Simulation summary

cleavage of a bond to H in SiHN(C(CH3)(NCH3))(CH3)* forming SiN(C(CH3)(NCH3))(CH3)* and H* on NiSi(111) terminated by a mixed Ni/Si layer / RPBE//rev-vdW-DF2 (remark: the surface itself rearranges; the top lies below the separated reactants or products) / activation barrier from the adsorbed reactant -0.35 eV
the gas-phase reaction BiCl2 → BiCl + Cl / a collision-limit estimate on ωB97M(2)//PBE0-D3(BJ) (remark: not checked against measurements; spin-orbit coupling is treated only roughly) / log10 of an upper bound on the high-pressure rate constant in s⁻¹ (200 °C) -13.1 / log10 of an upper bound on the high-pressure rate constant in s⁻¹ (300 °C) -8.2 / log10 of an upper bound on the high-pressure rate constant in s⁻¹ (400 °C) -4.7
electron-impact ion-pair formation from gas-phase WF5 giving WF4⁺ and F⁻ / r2SCAN-D4//ωB97X-D3(BJ) (remark: not checked against measurements) / thermochemical threshold energy at 0 K 10.28 eV
gaseous NbF5(AsH3), name: (arsine)pentafluoroniobium / B2GP-PLYP-D3(BJ)//ωB97X-D3(BJ) (remark: not checked against measurements) / vertical ionization energy 11.53 eV / adiabatic ionization energy (the cation is in loosely held pieces) 9.61 eV / vertical electron affinity 0.78 eV / adiabatic electron affinity 1.64 eV / anion vertical detachment energy 2.25 eV
an isolated pair of neutral Nb and Te atoms, lowest electronic state found, head-on collision, by centre-of-mass energy / scalar-relativistic ωB97M-V (remark: not checked against measurements) / distance of closest approach (at 1 eV) 1.974 Å / distance of closest approach (at 3 eV) 1.905 Å / distance of closest approach (at 10 eV) 1.752 Å / distance of closest approach (at 30 eV) 1.535 Å / distance of closest approach (at 100 eV) 1.236 Å / distance of closest approach (at 300 eV) 0.959 Å
subsurface H interstitial in Pt(111), most favorable subsurface site in the 2.15–4.3 Å depth range for the most weakly adsorbed atom at a coverage of 14.8 H atoms per nm² (7 per supercell), the rest left on the surface / rev-vdW-DF2 (remark: this method missed its lab check on pure metals) / energy relative to H on the surface 0.80 eV
[Cu(C2H3N3)(OH)] in water, linear, singlet, ligand bound by 1 ring N, protonated at ring N; ligand, in any protonation state: 1,2,4-triazole / B3LYP-D4/C-PCM with no outer waters / N-H bond length of the most positive H 1.021 Å / zero-point energy 194.3 kJ/mol / coordination number of Cu 2
gas-phase ion-pair formation e⁻ + AlMe(OtBu) → AlMe⁺ + OtBu⁻ + e⁻ / r2SCAN-D4//ωB97X-D3(BJ) (remark: not checked against measurements) / thermochemical threshold energy at 0 K 9.43 eV
cubic rocksalt (B1) AlN with boron and yttrium substituting 12.5% and 12.5% of the cations, respectively, fully relaxed Al36B6Y6N48 supercell, one special quasi-random structure / HSE06 on r2SCAN+rVV10 geometries (remark: not checked against measurements) / highest filled level relative to the wurtzite phase's (aligned at the anions) -0.02 eV / lowest empty level relative to the wurtzite phase's (aligned at the anions) 0.14 eV
wurtzite-type GaN with lutetium substituted on 8.33% of the cation sites, (0001)-oriented film at -1% biaxial strain, single Ga44Lu4N48 special quasirandom structure / r2SCAN+rVV10 / volume per cation site 23.06 Å³ / c/a ratio 1.642 / mean internal parameter u 0.3758 / mean in-plane stress (positive if tensile) -4.1 GPa
Co/Co(1 ML)/Cu(100) with the overlayer pseudomorphic, single adatom / PBEsol (remark: the same calculation in r2SCAN+rVV10 missed its lab check on metal adatoms; the added element's arrangement is assumed) / adsorption energy from the free atom (negative if bound) -5.472 eV
a-InGaZnO4 obtained at a quenching rate of 3 K ps⁻¹, O atom (bonded to 2 In and 1 Zn at 1.86 to 2.10 Å), quenched sample no. 8, free of defects / LAK on r2SCAN geometries (remark: such values missed their lab check; a learned potential made the glass) / quadrupole coupling C_Q of ¹⁷O 3.99 MHz